{"formula": "nitrogen vacancy in an O-excess (5.2 nm⁻²) stack of amorphous HfO2 between TiN(111) electrodes", "case": "electrode side of interface 1, 1.1 Å from the interface, 6 Ti neighbours, 8.6×10¹³ /cm²", "xc": "HSE06", "remark": "one site in one model; includes a wider rearrangement of the stack; run without spin; not checked against measurements", "formation energy with E_F at the electrode Fermi level, relative to N2 molecules [eV]": 3.28}